Calculated properties

crystal, system, functional, remark, "core-level Ge 3d5/2 binding energy (from the vacuum level of the adsorbate-free surface, calibrated to one measured line) [eV]", core-level Ge 3d5/2 binding-energy shift (relative to the substrate's own line) [eV]
H-terminated Si0.5Ge0.5(100)-(2×1) (one H per dimer atom), "surface Ge atom (bonded to H and 2 Ge, and to In of the adsorbate; 0.1 Å above the adsorbate-free surface's top heavy atom) beside reacted InCl3 (inserted into a surface Ge-Si bond), coverage 0.82 per nm²", PBEsol ΔSCF on r2SCAN+rVV10 geometries, "its lab check passed, but had no case like this; one random arrangement of the alloy; a 3p hole stands in for the 3d one; other products may be lower", 33.83, 0.15